DFT results

When SiH2I2 adsorbed on amorphous SiO2 with 4.1 OH per nm² (1.45 nm² cell) is calculated with transition-state theory on rev-vdW-DF2//r2SCAN+rVV10 (remark: not checked against measurements; one patch of a glass that a learned potential made; the slab has a lower form), the molecular desorption activation energy from the local Arrhenius slope at 250 °C is 0.56 eV, the log10[k$_{des}$,mol (s⁻¹)] at 150 °C is 10.0, the log10[k$_{des}$,mol (s⁻¹)] at 250 °C is 11.3, the log10[k$_{des}$,mol (s⁻¹)] at 350 °C is 12.1 and the log10[k$_{des}$,mol (s⁻¹)] at 450 °C is 12.7.
We ran r2SCAN+rVV10 on an antiparallel-stacked HfS$_{2}$ bilayer in the AbC AcB configuration (ε$_{xx}$ = ε$_{yy}$ = -4%, atomic planes listed from the bottom, A/B/C for anions and a/b/c for cations) (remark: not checked against measurements) and found that its interlayer distance between facing atomic planes is 3.080 angstrom, its electrostatic potential jump from the vacuum below to the vacuum above is 63.9 mV, its rigid-layer shear mode frequency is 13.3 cm-1, its interlayer breathing frequency ω$_{LB}$ in the rigid-layer model is 31.1 cm-1, its electrostatic potential offset Δφ of the upper layer relative to the lower (averaged over atomic positions) is 53.7 mV and its electron transfer from the bottom layer to the top layer is -1.51 ×10¹² cm⁻².
When the reaction Ru(chd)(CO)3 → Ru(chd)(CO)2* + CO* (Ru(chd)(CO)3 = tricarbonyl(1,3-cyclohexadiene)ruthenium) at a full inhibitor layer of 3-hexyne (bound by hexyne → C6H9* + ½ H2; 3.2 per nm²) on clean Ru(0001) (1.57 nm² of surface per supercell) is calculated with optB88-vdW//r2SCAN+rVV10 (remark: not checked against measurements; a higher saddle may lie on the way; from a constrained structure, not a true saddle), the ΔE‡ relative to the separated reactants is 1.09 eV, the activation energy E$_{a}$ referenced to the adsorbed state is 1.69 eV and the TS energy on the inhibited surface relative to that on the uninhibited surface, each at its best site is 4.32 eV.
When a surface O atom (bonded to 2 H and Zr; donating an H bond to F; 0.9 Å above the adsorbate-free surface's top heavy atom) beside reacted HF (split into F (on Zr) and H (on O)) on hydroxylated monoclinic ZrO2(-111), with 4.5 bridging OH per nm² (coverage 0.75 per nm²) is calculated with PBEsol ΔSCF on r2SCAN+rVV10 geometries (remark: its lab check passed, but had no case like this; other products may be lower), the binding energy E$_{b}$ of the oxygen 1s level with respect to the vacuum level of the surface without adsorbates (calibrated to one measured line) is 538.25 eV and the XPS chemical shift of O 1s from the substrate component is 3.42 eV.
When the etch step (*N)2SnF2 + HF(g) + H2O(g) → (*N)SnF3···*NH + H2O(g) (HF adding across the Sn-N back bond, with H2O as the proton's relay; once the site has reacted with 1 HF; Sn in place of the reacting Si atom; the site also has a dative bond to *NH2) on (0001)-oriented β-Si$_{3}$N$_{4}$ covered by NH$_{2}$ and NH species at respective areal densities of 6.0 and 6.0 per nm² (simulation box with 1.50 nm² in-plane area) is calculated with HSE06-D3(BJ)//r2SCAN+rVV10, the theoretical thin-slab energy gap before the reaction step, taking surface states into account is 4.42 eV, the slab valence band maximum (VBM) including surface states, relative to vacuum, before reaction is -5.31 eV, the energy of the lowest unoccupied state of the initial slab, referenced to vacuum is -0.89 eV, the theoretical HOMO–LUMO gap of the thin slab at the transition state, including surface states is 4.48 eV, the theoretical thin-slab band gap including surface states after the reaction step and removal of any gaseous product is 4.61 eV and the E$_{HOMO}$ of the reacted slab (E$_{vac}$ = 0, any gas product removed) is -5.59 eV.
We ran scalar-relativistic Hartree-Fock on a pair of neutral Se and Ba atoms in vacuum (lowest state found, impact parameter b = 0, vs. E$_{cm}$) (remark: not checked against measurements) and found that its minimum internuclear distance at a collision energy of 1 eV is 2.163 angstrom, its minimum internuclear distance at a collision energy of 3 eV is 2.056 angstrom, its minimum internuclear distance at a collision energy of 10 eV is 1.838 angstrom, its minimum internuclear distance at a collision energy of 30 eV is 1.562 angstrom, its minimum internuclear distance at a collision energy of 100 eV is 1.233 angstrom and its minimum internuclear distance at a collision energy of 300 eV is 0.943 angstrom.
When the SnH$_{2}$(NiPr$_{2}$) + H⁺ + 2e⁻ channel in the electron ionization of gas-phase SnH$_{3}$(NiPr$_{2}$) is calculated with B2GP-PLYP-D3(BJ)//ωB97X-D3(BJ) (remark: not checked against measurements), the E$_{th}$ (thermochemical, 0 K) is 16.47 eV.
When a sodium substitutional on aluminum (Na$_{\mathrm{Al}}$) in α-aluminum(III) oxide (charge state -2, free-carrier scattering neglected, defect concentration 1 × 10²⁰ cm⁻³, directionally averaged) is calculated with HSE06 (partly with r2SCAN force constants) + T-matrix and Boltzmann transport (remark: the same calculation in r2SCAN missed its lab check on dopants that give free carriers; the defect's scattering is probably a little low), the lattice thermal conductivity κ$_{L}$ at 200 K is 57.3 W/m-K, the lattice thermal conductivity κ$_{L}$ at 400 K is 23.1 W/m-K and the lattice thermal conductivity κ$_{L}$ at 600 K is 15.2 W/m-K.
We ran DFT (r2SCAN) on a Ga atom (bonded to 4 O at 1.81 to 1.88 Å) (the higher in coupling of 2 such) in a-InGaZnO (In:Ga:Zn = 1:3:2) (pristine, quenched model 7) (remark: such values missed their lab check; a learned potential made the glass) and found that its ⁷¹Ga quadrupole coupling C_Q (eQV_zz/h) is -11.2 MHz and its quadrupolar asymmetry is 0.65.
When gaseous AsH (name: arsenic monohydride) is calculated with ωB97M-V without VV10//ωB97X-D3(BJ) (remark: not checked against measurements), the isotropic static electronic polarizability is 5.01 Å3.
When the reaction Al(CH3)* + H* → Al* + CH4* on Al-terminated Al3Ti(110) is calculated with r2SCAN+rVV10//rev-vdW-DF2 (remark: this method puts whole depositions too far uphill), the ΔE$_{r}$ (each adsorbed species calculated separately) is 0.12 eV.
We ran DFT (r2SCAN) on vacancy-compensated Pr-doped Pca2₁ HfO$_{2}$, Pr on 12.5% of cation sites and vacancies on 3.12% of O sites (0 GPa, Hf$_{28}$Pr$_{4}$O$_{62}$ quasirandom supercell, single configuration, single domain, 1-axis on the long axis, 3-axis on the polarization vector as defined from cubic fluorite) (remark: not checked against measurements; the polar phase is strongly distorted) and found that its elastic stiffness C$_{11}$ is 286 GPa, its elastic stiffness C$_{22}$ is 389 GPa, its elastic stiffness C$_{33}$ is 378 GPa, its elastic stiffness C$_{23}$ is 131 GPa, its elastic stiffness C$_{13}$ is 83 GPa and its elastic stiffness C$_{12}$ is 118 GPa.